gas-phase reaction Ge(tBu)Cl3 → GeCl3 + tBu
functional: a collision-limit estimate on ωB97M(2)//PBE0-D3(BJ)
remark: not checked against measurements
maximum possible log10 k∞ at 200 °C, k∞ in s⁻¹: -14.5
maximum possible log10 k∞ at 300 °C, k∞ in s⁻¹: -8.3
maximum possible log10 k∞ at 400 °C, k∞ in s⁻¹: -4.0

gaseous MnCl2
functional: PBE0-D3(BJ)
central-atom-to-ligand Mn-Cl distance: 2.174 Å
IAO net atomic charge on the central manganese atom: 1.27 e
Q_Bader of the central Mn: 1.34 e

InGaZnO4 (amorphous), O atom (bonded to 1 Ga and 3 Zn; 3.99 Å from the defect) at an O vacancy holding two H (charge 0; as two H on metals; the missing O was bonded to 3 In and 1 Zn; nearest metals In at 1.8 Å, Zn at 2.0 Å, In at 2.2 Å, In at 2.6 Å and Ga at 3.5 Å)
functional: HSE06 on r2SCAN geometries
remark: such values missed their lab check; a learned potential made the glass; includes a lasting rearrangement of the glass
C_Q (e²qQ/h) of ¹⁷O: -3.67 MHz

polar orthorhombic (Pca2_1) Hf0.5Zr0.5O2, Gd on 3.12% of cation sites, Ga on 3.12% of cation sites, compensating O vacancies on 1.56% of O sites, zero external stress, random alloy modelled by one Hf15Zr15GdGaO63 SQS
functional: r²SCAN
remark: not checked against measurements
orientationally averaged ε_∞: 4.81

sapphire (aluminum oxide), calcium on the aluminum site (Ca(Al)), spin-polarized, total moment 3 μB at charge state +2 and 2 μB at charge state +1
functional: HISS
remark: the spin is unsure; such values missed their lab check
photon energy of vertical emission on electron capture at charge +2, if radiative: 6.83 eV
vertical optical transition energy for hole ionization at q = +2: 2.61 eV

gas-phase dissociative electron attachment e⁻ + Zr(NMe2)(OH) → Zr(NMe2)⁻ + OH
functional: r2SCAN-D4//ωB97X-D3(BJ)
remark: not checked against measurements; a ground state's spin is unsure
thermochemical threshold E_th(0 K): 4.91 eV

sublimation In2(C6H12NO)2(Me)4(s) → In2(C6H12NO)2(Me)4(g) (C6H12NO has SMILES CC([O-])=NC(C)(C)C), molecular crystal, space group P-1, hypothetical packing copied from the Al analogue
functional: rev-vdW-DF2
remark: this method missed its lab check on differences between like compounds
zero-point contribution to ΔH_sub: -5.0 kJ mol⁻¹

Au adatom on a free-standing 1T-ZrS2 monolayer containing a single top-layer S vacancy
functional: r2SCAN+rVV10
remark: not checked against measurements
E_a for penetration of the sheet from above, from the landing site: 2.78 eV
crossing barrier from the lower face to the upper face, with the landed adatom as initial state: 0.28 eV